compound & case & functional & remark & result \\
\hline
H2O2* dissociation to 2 OH* on the Mo(110) surface covered with 4.5 N(CH3)2 per nm² & 1.12 nm² cell & optB88-vdW//rev-vdW-DF2 & the same calculation in rev-vdW-DF2 missed its lab check on clean surfaces' barriers; the layer rearranges into a higher form than its reference, and a lower one may exist; any barrier to entering the layer is left out; only an estimate, as no saddle converged; the top lies below the separated reactants or products & transition-state level on the energy profile, with the gas-phase reactant as zero -0.52 eV \\
hydrogen loss from adsorbed CH3CH2I (CH3CH2I* → CH2CH2I* + H*) on the Ru(0001) slab carrying 1.9 preadsorbed C5H4Me groups per nm² & 1.59 nm² cell & optB88-vdW//rev-vdW-DF2 & the same calculation in rev-vdW-DF2 missed its lab check on clean surfaces' barriers; any barrier to entering the layer is left out; the saddle is mainly another motion than the bond's breaking; further bonds break past the saddle; the top lies below the separated reactants or products & transition-state level on the energy profile, with the gas-phase reactant as zero -1.17 eV \\
reaction Rh(cod)(Cp)* → Rh(cod)* + (Cp)* on Rh(211) precovered with 7.9 O per nm² & 1.78 nm² cell, cod: 1,5-cyclooctadiene & rev-vdW-DF2 & this method missed its lab check on clean surfaces' barriers; the layer rearranges into a higher form than its reference, and a lower one may exist; the top lies below the separated reactants or products & transition-state level on the energy profile, with the gas-phase reactant as zero -1.09 eV; transition-state destabilisation relative to the clean surface, both energies referenced to the gas (positive = less stable) 1.84 eV \\
the reaction IrF6* → IrF5* + F* on Ir(211) precovered with 7.3 CO per nm² & 1.09 nm² cell & rev-vdW-DF2 & this method missed its lab check on clean surfaces' barriers; the layer has a lower arrangement that the search missed; the barrier may be too high, as the path starts above the reactants' lowest state; the layer rearranges into a higher form than its reference, and a lower one may exist; any barrier to entering the layer is left out & transition-state level on the energy profile, with the gas-phase reactant as zero -1.88 eV \\